DFT results

Task: estimate the r2SCAN with HSE06 band edges result for F substituting for O in Li8Nb2O9 (space group No. 2) (Wyck. 2i, x/a = 0.02, y/b = 0.36, z/c = 0.86) (remark: further charges may be stable).
Answer: classical barrier height E_b for nonradiative h⁺ capture at q = 0 2.04 eV